Computed values

We ran GGA-PBE on tetragonal ScTaFe3Pt3 [#115] ((001) in-plane biaxial strain of +1%) and found that its cell volume per atom is 14.8 Å³/atom.

When triclinic GdReO4Cl [#2] is calculated with PBE+U, the maximum site-projected spin moment is 6.870 μB.